| formula | space group | theory | remark | energy of formation [eV per atom] | lab value |
|---|---|---|---|---|---|
| intermetallic YPdCd | P-62m | PBEsol | - | -0.70 | - |
| cesium silver oxide CsAgO2 | Cmcm | TPSS | doubtful: it includes the strain energy of another functional's geometry | -0.68 | - |
| D022 NbNi3 | - | PBEsol | - | -0.33 | NbNi3 (δ): formation enthalpy -130 kJ/mol, or -0.33 eV/atom |
| intermetallic CoPdNi4 | Pm | r2SCAN | - | 0.04 | - |
| tantalum rhenium selenide Ta4ReSe10 | Cm | r2SCAN | doubtful: it includes the strain energy of another functional's geometry | -0.85 | - |
| SiTe3Tl | C2/m | LDA | doubtful: it includes the strain energy of another functional's geometry | -0.01 | - |
| intermetallic W2RuPt | P4/mmm | SCAN | - | -0.25 | - |
| Li2MgF4 | Cmmm | r2SCAN | - | -3.43 | - |